DFT results

r²SCAN+rVV10 run on AgHgSeTeTl [Cmc2_1, No. 36] finished: density ρ = 8.15 g cm⁻³, ΔE vs. competing phases = 22 meV/atom, cohesive energy per atom = 2.52 eV atom⁻¹
DFT-PBE run on sulvanite-type Cu3NbS4 [P-43m] finished: density ρ = 4.02 g cm⁻³, cohesive energy per atom = 4.35 eV atom⁻¹
the learned potential PET-MAD, at its own relaxed structure and not DFT's run on KTl [R-3, No. 148] finished: volume V after geometry optimisation with a machine-learned force field = 44.09 Å³ per atom, formation energy from a machine learning potential at its own optimized geometries = -0.115 eV atom⁻¹, machine-learned force field energy above the hull of competing phases at MLFF-optimised geometries = 90 meV/atom; vs expt.: KTl (Cmce): formation enthalpy = -13.5 kcal/mol, or -0.293 eV/atom (298 K)
r²SCAN+rVV10 run on CuNiS6 [P21212] finished: formation energy = -0.19 eV atom⁻¹